Simulation summary

HSE06 predicts that a germanium atom occupying an aluminum lattice site neighboring an oxygen atom occupying a nitrogen lattice site in w-aluminum nitride (in its lowest form at each charge) (remark: the pair may not be bound; its two charges lie on unlike sites or axes; not checked against measurements) has a defect level E(+2/0) − Ev, hydrostatic strain with ΔV/V₀ = -1.5% of 3.118 eV, a defect level E(+2/0) − Ev, hydrostatic strain with ΔV/V₀ = +1.5% of 3.029 eV, a (+2/0) charge transition level above the VBM at -2% biaxial strain in the (001) plane of 3.331 eV, a (+2/0) charge transition level above the VBM at +2% biaxial strain in the (001) plane of 2.770 eV, a defect level E(+2/0) − Ev in the most stable orientation, uniaxially stressed along [100] to -1% strain of 3.098 eV and a defect level E(+2/0) − Ev in the most stable orientation, uniaxially stressed along [100] to +1% strain of 3.004 eV.
HSE06 gives a vacant aluminum site in zinc-blende aluminum arsenide (F-43m, cubic) (in its lowest form at each charge) (remark: the spin is unsure; not checked against measurements) a defect level E(0/-1) − Ev, hydrostatic strain with ΔV/V₀ = -1.5% of 0.728 eV, a defect level E(0/-1) − Ev, hydrostatic strain with ΔV/V₀ = +1.5% of 0.760 eV, a (0/-1) transition level above the valence band maximum under +2% biaxial (001) in-plane strain, for the lowest-energy orientation of 0.591 eV, a defect level E(0/-1) − Ev in the most stable orientation, uniaxially stressed along [110] to -1% strain of 0.670 eV and a defect level E(0/-1) − Ev in the most stable orientation, uniaxially stressed along [110] to +1% strain of 0.684 eV.
HSE06 gives W on Zr's site in monoclinic ZrO2 (P21/c) (in its lowest form at each charge) (remark: the supercell may bias an open shell's anisotropy; not checked against measurements) a defect level E(+1/0) − Ev, hydrostatic strain with ΔV/V₀ = -1.5% of 3.578 eV, a defect level E(+1/0) − Ev, hydrostatic strain with ΔV/V₀ = +1.5% of 3.529 eV, a (+1/0) charge transition level above the VBM at -2% biaxial strain in the (001) plane of 3.755 eV, a (+1/0) charge transition level above the VBM at +2% biaxial strain in the (001) plane of 3.410 eV, a thermodynamic transition level ε(+1/0) relative to the valence band maximum, uniaxial stress along [100] giving -1% strain of 3.597 eV and a thermodynamic transition level ε(+1/0) relative to the valence band maximum, uniaxial stress along [100] giving +1% strain of 3.493 eV.
HSE06 predicts that a rhodium atom occupying a gallium lattice site in monoclinic gallium(III) oxide (in its lowest form at each charge) (remark: the supercell may bias an open shell's anisotropy; not checked against measurements) has a defect level E(+1/0) − Ev, hydrostatic strain with ΔV/V₀ = -1.5% of 1.530 eV, a defect level E(+1/0) − Ev, hydrostatic strain with ΔV/V₀ = +1.5% of 1.499 eV, a (+1/0) charge transition level above the VBM at -2% biaxial strain in the (001) plane of 1.562 eV, a (+1/0) charge transition level above the VBM at +2% biaxial strain in the (001) plane of 1.373 eV, a thermodynamic transition level ε(+1/0) relative to the valence band maximum, uniaxial stress along [100] giving -1% strain of 1.532 eV and a thermodynamic transition level ε(+1/0) relative to the valence band maximum, uniaxial stress along [100] giving +1% strain of 1.495 eV.
HSE06 gives Bi on Hf's site in HfSiO4 (I41/amd) (in its lowest form at each charge) (remark: the supercell may bias an open shell's anisotropy; not checked against measurements) a defect level E(0/-1) − Ev, hydrostatic strain with ΔV/V₀ = -1.5% of 2.192 eV, a defect level E(0/-1) − Ev, hydrostatic strain with ΔV/V₀ = +1.5% of 1.903 eV, a (0/-1) charge transition level above the VBM at -2% biaxial strain in the (001) plane of 2.348 eV, a (0/-1) charge transition level above the VBM at +2% biaxial strain in the (001) plane of 1.784 eV, a thermodynamic transition level ε(0/-1) relative to the valence band maximum, uniaxial stress along [100] giving -1% strain of 2.114 eV and a thermodynamic transition level ε(0/-1) relative to the valence band maximum, uniaxial stress along [100] giving +1% strain of 1.981 eV.
HSE06 gives a nitrogen atom occupying an oxygen lattice site neighboring a silicon atom occupying a hafnium lattice site in HfZrO₄ (HZO) (Pc, monoclinic) (an ordered alloy, in its lowest form at each charge) (remark: the supercell may bias an open shell's anisotropy; its two charges lie on unlike sites or axes; a charge isn't stable at this strain; not checked against measurements) a defect level E(+3/+2) − Ev, hydrostatic strain with ΔV/V₀ = -1.5% of 2.263 eV and a thermodynamic transition level ε(+3/+2) relative to the valence band maximum, uniaxial stress along [100] giving -1% strain of 2.254 eV.
HSE06 gives a molybdenum atom occupying a silicon lattice site in 4H-silicon carbide (in its lowest form at each charge) (remark: not checked against measurements) a defect level E(+1/0) − Ev, hydrostatic strain with ΔV/V₀ = -1.5% of 1.222 eV, a defect level E(+1/0) − Ev, hydrostatic strain with ΔV/V₀ = +1.5% of 1.154 eV, a (+1/0) charge transition level above the VBM at -2% biaxial strain in the (001) plane of 1.191 eV, a (+1/0) charge transition level above the VBM at +2% biaxial strain in the (001) plane of 1.024 eV, a defect level E(+1/0) − Ev in the most stable orientation, uniaxially stressed along [100] to -1% strain of 1.151 eV and a defect level E(+1/0) − Ev in the most stable orientation, uniaxially stressed along [100] to +1% strain of 1.145 eV.
HSE06 gives a vacant oxygen site in Si₂N₂O (disilicon dinitride oxide) (Cmc2₁, orthorhombic) (in its lowest form at each charge) (remark: not checked against measurements) a defect level E(+2/0) − Ev, hydrostatic strain with ΔV/V₀ = -1.5% of 1.260 eV, a defect level E(+2/0) − Ev, hydrostatic strain with ΔV/V₀ = +1.5% of 1.429 eV, a (+2/0) charge transition level above the VBM at -2% biaxial strain in the (001) plane of 1.155 eV, a (+2/0) charge transition level above the VBM at +2% biaxial strain in the (001) plane of 1.651 eV, a thermodynamic transition level ε(+2/0) relative to the valence band maximum, uniaxial stress along [100] giving -1% strain of 1.288 eV and a thermodynamic transition level ε(+2/0) relative to the valence band maximum, uniaxial stress along [100] giving +1% strain of 1.390 eV.
HSE06 gives interstitial cobalt in zinc-blende SiGe (an ordered alloy, in its lowest form at each charge) (remark: the spin is unsure; not checked against measurements) a defect level E(+1/0) − Ev, hydrostatic strain with ΔV/V₀ = -1.5% of 1.021 eV, a defect level E(+1/0) − Ev, hydrostatic strain with ΔV/V₀ = +1.5% of 1.027 eV, a thermodynamic transition level ε(+1/0) relative to the valence band maximum, uniaxial stress along [110] giving -1% strain of 0.947 eV and a thermodynamic transition level ε(+1/0) relative to the valence band maximum, uniaxial stress along [110] giving +1% strain of 0.976 eV.
HSE06 gives an oxygen atom occupying a phosphorus lattice site neighboring a vacant indium site in ZB indium phosphide (in its lowest form at each charge) a defect level E(-1/-2) − Ev, hydrostatic strain with ΔV/V₀ = -1.5% of 0.644 eV, a defect level E(-1/-2) − Ev, hydrostatic strain with ΔV/V₀ = +1.5% of 0.713 eV, a (-1/-2) transition level above the valence band maximum under -2% biaxial (001) in-plane strain, for the lowest-energy orientation of 0.600 eV, a (-1/-2) transition level above the valence band maximum under +2% biaxial (001) in-plane strain, for the lowest-energy orientation of 0.623 eV, a defect level E(-1/-2) − Ev in the most stable orientation, uniaxially stressed along [110] to -1% strain of 0.637 eV and a defect level E(-1/-2) − Ev in the most stable orientation, uniaxially stressed along [110] to +1% strain of 0.664 eV.
HSE06 predicts that a nickel atom occupying an indium lattice site in c-indium(III) oxide (in its lowest form at each charge) (remark: the supercell may bias an open shell's anisotropy; not checked against measurements) has a defect level E(+1/0) − Ev, hydrostatic strain with ΔV/V₀ = -1.5% of 1.118 eV, a defect level E(+1/0) − Ev, hydrostatic strain with ΔV/V₀ = +1.5% of 1.027 eV, a (+1/0) transition level above the valence band maximum under -2% biaxial (001) in-plane strain, for the lowest-energy orientation of 1.064 eV, a (+1/0) transition level above the valence band maximum under +2% biaxial (001) in-plane strain, for the lowest-energy orientation of 0.908 eV, a defect level E(+1/0) − Ev in the most stable orientation, uniaxially stressed along [110] to -1% strain of 1.053 eV and a defect level E(+1/0) − Ev in the most stable orientation, uniaxially stressed along [110] to +1% strain of 1.045 eV.
HSE06 predicts that a tantalum atom occupying a hafnium lattice site in o-hafnia (Pca2₁, orthorhombic) (in its lowest form at each charge) (remark: the supercell may bias an open shell's anisotropy; not checked against measurements) has a defect level E(+1/0) − Ev, hydrostatic strain with ΔV/V₀ = -1.5% of 4.708 eV, a defect level E(+1/0) − Ev, hydrostatic strain with ΔV/V₀ = +1.5% of 4.647 eV, a (+1/0) charge transition level above the VBM at -2% biaxial strain in the (001) plane of 4.682 eV, a (+1/0) charge transition level above the VBM at +2% biaxial strain in the (001) plane of 4.663 eV, a thermodynamic transition level ε(+1/0) relative to the valence band maximum, uniaxial stress along [100] giving -1% strain of 4.635 eV and a thermodynamic transition level ε(+1/0) relative to the valence band maximum, uniaxial stress along [100] giving +1% strain of 4.694 eV.
HSE06 gives Mn on Ga's site in wurtzite GaN (P63mc) (in its lowest form at each charge) (remark: not checked against measurements) a defect level E(0/-1) − Ev, hydrostatic strain with ΔV/V₀ = -1.5% of 1.690 eV, a defect level E(0/-1) − Ev, hydrostatic strain with ΔV/V₀ = +1.5% of 1.575 eV, a (0/-1) charge transition level above the VBM at -2% biaxial strain in the (001) plane of 1.714 eV, a (0/-1) charge transition level above the VBM at +2% biaxial strain in the (001) plane of 1.546 eV, a defect level E(0/-1) − Ev in the most stable orientation, uniaxially stressed along [100] to -1% strain of 1.633 eV and a defect level E(0/-1) − Ev in the most stable orientation, uniaxially stressed along [100] to +1% strain of 1.619 eV.
HSE06 predicts that interstitial hydrogen neighboring interstitial hydrogen in quartz-type germania (in its lowest form at each charge) (remark: the pair may not be bound; not checked against measurements) has a defect level E(+2/0) − Ev, hydrostatic strain with ΔV/V₀ = -1.5% of 3.572 eV, a defect level E(+2/0) − Ev, hydrostatic strain with ΔV/V₀ = +1.5% of 3.509 eV, a (+2/0) charge transition level above the VBM at -2% biaxial strain in the (001) plane of 3.630 eV, a (+2/0) charge transition level above the VBM at +2% biaxial strain in the (001) plane of 3.448 eV, a defect level E(+2/0) − Ev in the most stable orientation, uniaxially stressed along [100] to -1% strain of 3.567 eV and a defect level E(+2/0) − Ev in the most stable orientation, uniaxially stressed along [100] to +1% strain of 3.526 eV.
HSE06 predicts that a carbon atom occupying an oxygen lattice site neighboring interstitial fluorine in quartz (silica) (P3₂21, trigonal) (in its lowest form at each charge) (remark: the supercell may bias an open shell's anisotropy; not checked against measurements) has a defect level E(+1/0) − Ev, hydrostatic strain with ΔV/V₀ = -1.5% of 2.359 eV, a defect level E(+1/0) − Ev, hydrostatic strain with ΔV/V₀ = +1.5% of 2.322 eV, a (+1/0) charge transition level above the VBM at -2% biaxial strain in the (001) plane of 2.418 eV, a (+1/0) charge transition level above the VBM at +2% biaxial strain in the (001) plane of 2.265 eV, a defect level E(+1/0) − Ev in the most stable orientation, uniaxially stressed along [100] to -1% strain of 2.348 eV and a defect level E(+1/0) − Ev in the most stable orientation, uniaxially stressed along [100] to +1% strain of 2.306 eV.
HSE06 gives a beryllium–oxygen divacancy in alpha-beryllium oxide (in its lowest form at each charge) (remark: not checked against measurements) a defect level E(0/-1) − Ev, hydrostatic strain with ΔV/V₀ = -1.5% of 5.437 eV, a defect level E(0/-1) − Ev, hydrostatic strain with ΔV/V₀ = +1.5% of 5.536 eV, a (0/-1) charge transition level above the VBM at -2% biaxial strain in the (001) plane of 5.364 eV, a (0/-1) charge transition level above the VBM at +2% biaxial strain in the (001) plane of 5.506 eV, a defect level E(0/-1) − Ev in the most stable orientation, uniaxially stressed along [100] to -1% strain of 5.482 eV and a defect level E(0/-1) − Ev in the most stable orientation, uniaxially stressed along [100] to +1% strain of 5.511 eV.